Calculated properties

YSc4AlN6 in Pm; HSE06 (remark: doubtful: it includes the strain energy of another functional's geometry); energy of mixing ΔE$_{mix}$ (reference states: YSc$_5$N$_6$ and YAl$_5$N$_6$, both in space group P2/m) 58.14 meV/atom